With HISS, we obtain for RhCaGe2 [C2/m] a N(E) within ~0.4 eV of EF of 0.383 states/eV per atom.